Formula & Space group & System & Theory & Remark & Workfunction [eV] \\
\hline
Ag$_{2}$CuSnTe$_{4}$(100) surface & I$\bar{4}$2m & d$_{slab}$ = 15.3 Å & GGA-PBEsol & - & 4.75 \\
CrIr$_{5}$(010) surface & Cmmm & d$_{slab}$ = 5.7 Å & r²SCAN+SOC & doubtful & 5.25 \\
Fe$_{2}$CoNi$_{3}$(10$\bar{1}$0) surface & P$\bar{3}$m1 & d$_{slab}$ = 4.3 Å & r²SCAN+SOC & - & 4.58 \\
Y$_{4}$Zn$_{3}$Sn(10$\bar{1}$0) surface & R$\bar{3}$m & d$_{slab}$ = 7.3 Å & HSEsol & - & 3.38 \\
Ni$_{3}$CuAl$_{2}$(110) surface & P4/mmm & d$_{slab}$ = 8.2 Å & HSE06 & - & 4.74 \\
NiSeS & - & N-for-S substitution in a sheet, with 25% nitrogen & SCAN+rVV10 & - & 5.23 \\
Sc$_{2}$PBi(11$\bar{2}$0) surface & R3m & d$_{slab}$ = 5.6 Å & LDA & - & 4.20 \\
Sc$_{3}$RhGaAl$_{2}$Sn$_{2}$ & - & thin (010)-oriented layer, ~12 Å slab cut parallel to {10-10} of the hexagonal parent structure, with Hf occupying the outermost Sc sites & BEEF-vdW & - & 4.04 \\
TiNb$_{2}$Si$_{6}$(001) surface & C222 & d$_{slab}$ = 19.7 Å & MGGAC & - & 4.00 \\
MoIr & - & (110) film, about 10 Å thick ({100} on the underlying cubic axes), with Cu for the outermost Ir & r²SCAN & - & 4.12 \\
Ta$_{8}$Co(110) surface & I4/mmm & d$_{slab}$ = 6.8 Å & GGA-PBEsol & - & 4.91 \\
ThPt2 & I4/mmm & (100) surface, 4.1 Å film & r²SCAN & doubtful & 3.93 \\
YNi2In & P63/mmc & (10-10) surface, 3.8 Å film & LDA & - & 3.38 \\
Mg3Y3Ir2Au & - & (10-10) film, about 13 Å thick (on the ordered crystal's own axes), with La for the outermost Y & HSE12s & - & 2.43 \\
BaRh$_{2}$Sb(10$\bar{1}$0) surface & R$\bar{3}$m & d$_{slab}$ = 6.5 Å & EV93 & - & 3.11 \\
VCo3Ga2 & P4/mmm & (110) surface, 7.6 Å film & r²SCAN & doubtful: the cells may be in different spin or electronic states, so their differences needn't come from the stated change & 4.69 \\
Mg4Zr5 & I4/mmm & (100) surface, 18.8 Å film & HSE12s & - & 3.25 \\
YAlSi & P-62m & (10-10) surface, 6.0 Å film & rMS-RPBEl & - & 2.82 \\
CaPtPdIn(110) surface & F$\bar{4}$3m & d$_{slab}$ = 7.1 Å & rev-vdW-DF2 & - & 3.64 \\
Ta$_{4}$Pt$_{5}$Zn(101) surface & P4/mmm & d$_{slab}$ = 11.1 Å & r²SCAN & - & 4.43 \\
AgCuNiSn(010) surface & Ama2 & d$_{slab}$ = 8.9 Å & HSE06 & - & 4.40 \\
YRu$_{4}$P$_{2}$(001) surface & P4$_{2}$/mnm & d$_{slab}$ = 7.5 Å & r²SCAN-L & - & 4.17 \\
Al$_{2}$SiTe(110) surface & I$\bar{4}$2d & d$_{slab}$ = 6.3 Å & GGA-PBEsol & doubtful & 5.03 \\
CaRuGa$_{2}$(100) surface & Pnma & d$_{slab}$ = 11.0 Å & HISS & doubtful & 4.21 \\